Computed values

compound & symmetry & case & functional & remark & result & lab value \\
\hline
Ru2CoNiSi8 & P4mm & - & RPBE & - & density of states within about 0.4 eV of the Fermi energy 0.409 states/eV per atom & - \\
CoAuSi₄ & R3̄m & - & PET-OMAD-S (machine-learned potential) & - & volume 14.8 Å^3/atom & - \\
InCr₂FeO₄I₄ & - & 2D sheet & r2SCAN+rVV10 & not the ground state & net magnetic moment μ 0.92 μB/atom & - \\
wurtzite zinc monosulfide & P6₃mc & ε_biax = +2% in the (101̄0) plane & PBE+D3(BJ) & - & theoretical Eg 1.84 eV & unstrained ZnS (2H, P63mc): band gap = 3.91 eV (2 K, gap at Gamma) \\
Pb₃STe₂ & I4/mmm & +1.6% equibiaxial strain in (001), other strain components zero & DFT-LDA & - & theoretical Eg 0.35 eV & - \\
MnCoNi₆ & P4/mmm & under +4.5% shear between [100] and [001] & MACE-MPA-0 (machine-learned potential) & - & energy relative to the unstrained structure 9.097 meV/atom; τ 5.781 GPa & - \\
NiAs-type TiSb & P63/mmc & started as P63/mmc & DFT (PBE) & - & density of states within about 0.2 eV of the Fermi energy 0.932 states/eV per atom; average band velocity magnitude at EF 2.436 10⁵ m/s & - \\
Zn2HfTiO6 & C2/m & - & RPBE+U & - & volume 13.2 Å^3/atom & - \\
Hg₆S₂Se₃Te & P3m1 & ε_biax = -2% in the (0001) plane & DFT-LDA & - & energy relative to the unstrained structure 6.084 meV/atom; mean in-plane stress σ∥ (positive = tensile) -1.777 GPa & - \\
ordered In₀.₈₇₅Al₀.₁₂₅N & Cm & - & HSE06 hybrid DFT & - & theoretical Eg 1.11 eV & - \\
CoRuAl₂ & Fm3̄m & - & DFT (PBE) & - & volume 12.6 Å^3/atom & - \\
Ti₂NbN₃ & I4/mmm & ε_biax = +1.2% in the (001) plane & PET-MAD-S 1.6 (machine-learned potential) & - & energy relative to the unstrained structure 5.414 meV/atom; mean in-plane stress σ∥ (positive = tensile) 7.010 GPa & - \\
Si2N2O & Cmc21 & -4.5% biaxial strain in the (001) plane, other dimensions held & PET-MAD-S 1.6 (machine-learned potential) & - & energy relative to the unstrained structure 41.95 meV/atom; mean in-plane stress σ∥ (positive = tensile) -12.18 GPa & - \\
LuYO3 & P3m1 & - & revPBE & - & mh* (harmonic average over directions) 0.887 m_0 & - \\
ordered Ba₀.₅Ca₀.₅ZrO₃ & P4/mmm & P4/mmm configuration 2 prior to optimization & DFT (PBEsol) & - & E_f -3.31 eV atom⁻¹ & - \\
Na₂Cd₃Te₄ & P4̄3m & - & DFT-LDA & - & D_calc 5.182 g/cm3; avg. NN distance rNN 2.846 angstrom; cell parameter a 6.591 angstrom; average distance from the Cd site to its 4 nearest neighbors 2.849 angstrom & - \\
TiMn₅Sn₂ & Amm2 & - & DFT (PBE) & doubtful & theoretical Eg 0.00 eV & - \\
wurtzite indium monoantimonide & - & - & PET-OMAD-S (machine-learned potential) & - & lowest ω_opt(Γ) (< 0 if imaginary) 32.91 1/cm & - \\
ZrSSe & - & sheet, -1.5% biaxial strain in its plane & GLLB-SC & - & me* 0.45 m_0 & - \\
ordered WS₀.₂₅Te₁.₇₅ & Cm & - & DFT-LDA & doubtful: it includes the strain energy of another functional's geometry & E_f -0.19 eV atom⁻¹ & - \\
MnNiS₂ & R3̄m & - & DFT-LDA & - & spin polarization P close to the Fermi level -11.65 %; maximum spin magnetic moment on a single atom 3.139 Bohr magnetons & - \\
ordered Ta₀.₂₅Nb₀.₇₅C & Cmmm & - & PET-OMAD-S (machine-learned potential) & - & volume 11.0 Å^3/atom & - \\
K₃Sb₂Cl₉ & P321 & - & mBJ & - & theoretical minimum direct band gap 3.202 eV & - \\
TiMo₃S₅Te₃ & P3m1 & - & DFT (PBE) & - & net magnetic moment μ 0.00 μB/atom & - \\